Simulation summary

Q: What does r²SCAN give for PtCoSc<sub>2</sub> (space group No. 123)?
A: The saturation magnetization is 0.12 T and the spin polarization P at the Fermi energy is 43 %.

Q: What does r²SCAN give for Sr<sub>2</sub>BaF<sub>7</sub> (space group No. 12)?
A: The saturation magnetization is 0.066 T.